Crystal  Symmetry  Method  Result
Ni5HfO4(BO3)2  Pnma  r²SCAN+U shifted to the HSE06 gap  energy at which direct absorption first reaches 1 per micrometre 4.94 eV; calculated absorption onset relative to the band gap 0.38 eV; energy at which direct absorption first reaches 10 per micrometre 5.35 eV; direct absorption coefficient at 589 nm 0.00 per μm; ideal solar cell efficiency for a 0.5 μm thick absorber with direct absorption only 0.0 %
YRh2B2  Fddd  r²SCAN  ε2^inter(0.5 eV) 50; ε2^inter(0.75 eV) 27; ε2^inter(1 eV) 16; ε2^inter(1.25 eV) 12; ε2^inter(1.5 eV) 13; ε2^inter(2 eV) 13
Na2LiUCl6  R3  r²SCAN+U  calculated band gap 2.64 eV
SnF4  P2_1/c  r²SCAN+rVV10  avg. Bader vol. (Sn) 9.5 Å³; avg. Bader vol. (F) 14.4 Å³
Y2CuZn3  Pmm2  r²SCAN  ε2^inter(3 eV) 4.5; ε2^inter(5 eV) 8.6
Sr7SnP6  Ibam  r²SCAN+rVV10 shifted to the HSE06 gap  calculated absorption onset relative to the band gap 0.27 eV; energy at which direct absorption first reaches 10 per micrometre 2.55 eV; direct absorption coefficient at 589 nm 2.5 per μm; ideal solar cell efficiency for a 0.5 μm thick absorber with direct absorption only 21.7 %
MgRh6P4  P-6m2  r²SCAN  ε2^inter(0.5 eV) 40; ε2^inter(0.75 eV) 34; ε2^inter(1 eV) 26; ε2^inter(1.25 eV) 24; ε2^inter(1.5 eV) 17; ε2^inter(2 eV) 18
MnNbPdSe4  Cm  r²SCAN  3d-projected local density of states at the Fermi level per eV per manganese atom 0.23; 4d-projected local density of states at the Fermi level per eV per palladium atom 0.64; 4d-projected local density of states at the Fermi level per eV per niobium atom 0.85; 4p-projected local density of states at the Fermi level per eV per selenium atom 0.35